DFT results

## Ba2MnNbO6 (space group Fm-3m), moments aligned ferromagnetically
r²SCAN results
net moment: 0.4 μB per atom

## Ba2VInAl2S8 (space group P-42m), on the lattice of Sr2VInAl2S8
B1WC results
theoretical band gap: 2.2 eV

## SrPdCl6 (space group R-3m)
GLLB-SC results
hole mass (harmonic mean over directions): 2.394 m_e

## Y2CoNi4Sn3 (space group P-4m2)
PET-OMat-S (machine-learned potential) results
volume: 18 Å³ per atom

## ZnSnCl6 (space group R-3), +3% biaxial strain in the (0001) plane
PET-OMat-S (machine-learned potential) results
volume: 26 Å³ per atom

## Zn2Si2As3Sb (space group C2)
SevenNet-0 (machine-learned potential) results
energy of formation: -0.1 eV per atom

## UBi2O6 (space group P-3m1), (0001) biaxial strain, ε = +1%
r²SCAN results
lowest optical phonon at the zone centre (negative if imaginary): 61.87 cm⁻¹
mean electronic relative permittivity: 7.024
long-wavelength refractive index (mean over directions): 2.650
birefringence (extraordinary less ordinary index): -0.053

## LaNi2TaO6 (space group R3)
TASK results
largest spin moment on one atom: 1.620 μB

## Eu2BiSb2 (space group Immm), ε_[010] = +1%, uniaxial
GGA-PBEsol results
density of states within about 0.2 eV of the Fermi level: 2.024 states/eV per atom
spin polarisation near the Fermi level: 83.62 %
largest spin moment on one atom: 6.518 μB
energy relative to the unstrained cell: 0.555 meV/atom
uniaxial stress, positive in tension: 0.637 GPa

## ErLi2Au3 (space group P4/mmm), on the lattice of LaLi2Au3
LDA results
net moment: 0.4 μB per atom

## Zn5Al2 (space group I4/mmm), under 2.5 GPa
GGA-PBEsol results
density of states within about 0.2 eV of the Fermi level: 0.281 states/eV per atom

## Bi2AsTe (space group R-3m)
GGA-PBEsol results
remark: without LO-TO splitting
top optical phonon: 138 cm⁻¹

## Y2Co2CSn2 (space group C2/m)
GGA-PBEsol results
lattice constant a: 11.21 Å
lattice constant b: 3.994 Å
lattice constant c: 7.109 Å
density: 7.178 g/cm³
mean distance to the nearest neighbour: 2.199 Å
β of the conventional cell: 127.6 °

## Ni4Cu3 (space group I4/mmm), (001) biaxial strain, ε = -1.5%
EAM (force field) results
energy relative to the unstrained cell: 2.850 meV/atom
mean in-plane stress, positive in tension: -2.796 GPa

## NaHg2GaO4 (space group I-42m)
optB88-vdW results
remark: doubtful: it relaxed to a cell whose proportions differ from the given one's by over 8%
volume: 15 Å³ per atom

## K2HgSiTe4 (space group P4_2/mcm), P-42m configuration, 0% heteroatomic pairs
HSE12 results
remark: doubtful: it includes the strain energy of another functional's geometry
energy relative to the I-42m order: 94.82 meV/atom